Calculated properties

r2SCAN+rVV10 gives polar orthorhombic (Pca21) ZrO2 with S on 3.12% of the anion sites (stress-free, Zr32O62S2 cell, uniform polarization reversal through the tetragonal structure) (remark: the tetragonal structure is distorted) a mean anion displacement relative to the cations of 0.662 Å and a path-averaged effective charge of an anion of -1.96 e.

RPBE//rev-vdW-DF2 gives the reaction SiCl3OH* → SiCl2OH* + Cl* on Si-terminated Mo3Si(110) precovered with 11.8 O per nm² (1.35 nm² cell) (remark: not checked against measurements; the surface itself rearranges; it may split as it lands; the layer rearranges into a lower form than its reference; the layer has a lower arrangement that the search missed) a reaction energy with each species adsorbed separately of 0.28 eV.

PBEsol predicts that MgAl2O4 in Fd-3m (spinel structure, in shear on (111) along [-1-12], other stresses relaxed) (remark: past the first instability in r2SCAN) has a Cauchy shear stress at 24.5% shear strain of 18.4 GPa, a Cauchy shear stress at 28% shear strain of 19.3 GPa, a Cauchy shear stress at 29.4% shear strain of 19.4 GPa, a Cauchy shear stress at 31.5% shear strain of 19.2 GPa and a Cauchy shear stress at 35% shear strain of 17.7 GPa.

r2SCAN predicts that an O atom (bonded to 1 In, 1 Ga and 1 Zn; 3.04 Å from the defect) at an O vacancy (charge 0; the missing O was bonded to 4 In; nearest metals In at 1.8 Å, In at 1.9 Å, In at 1.9 Å, In at 3.6 Å and In at 3.7 Å) in amorphous In-Ga-Zn oxide (In:Ga:Zn = 5:1:3) (remark: not checked against measurements; a learned potential made the glass; with the core hole its sign may differ) has an initial-state O 1s core-level binding energy shift relative to the O average in the defect-free film of -0.59 eV and an initial-state chemical shift of the O 1s XPS binding energy from the same atom's defect-free value of -0.10 eV.